formula & system & method & remark & result \\
\hline
gaseous Ta(CH2Ph)Cl4⁺ & doublet, cation of: (benzyl)tetrachlorotantalum & ωB97X-D3(BJ) & - & Hirshfeld charge on the Ta atom 0.64 e; Hirshfeld charge on the benzyl ligand 0.50 e; least positive Hirshfeld charge on one Cl atom -0.06 e; most positive Hirshfeld charge on one Cl atom -0.01 e; Hirshfeld spin population on the Ta atom 0.17; Hirshfeld spin population on the benzyl ligand 0.72 \\
a free-standing (100) film of 6 cation layers cut from brookite (Pbca) TiO2 & indexed on a 9.2 × 5.4 × 5.1 Å cell, with 1 HF taken up on each face per 28 Å² cell & PBEsol on r2SCAN+rVV10 geometries & not checked against measurements & surface energy (mean of both faces, relative to the crystal and free HF at 0 K) 0.13 J/m2; energy change from the bare film (per HF taken up, negative if favorable) -1.532 eV \\